First-principles data

| Formula | Case | Theory | Remark | Initial-state ΔBE(Ga 1s) vs. the Ga mean in the defect-free film [eV] | Initial-state Ga 1s core-level shift (CLS) from the same atom's binding energy in the pristine structure [eV] |
|---|---|---|---|---|---|
| amorphous Ga2O3 | Ga atom (bonded to 5 O; to 4 O without the defect; 3.98 Å from the defect) at interstitial H (charge -1; as H on metal; nearest metals Ga at 1.6 Å, Ga at 1.8 Å, Ga at 2.8 Å, Ga at 2.8 Å and Ga at 3.0 Å) | r2SCAN | not checked against measurements; a learned potential made the glass; usually not the lowest form at this charge; includes a lasting rearrangement of the glass; without the cell's charged background, about 0.2 eV higher per unit of positive charge; with the core hole its sign may differ | 0.02 | -0.03 |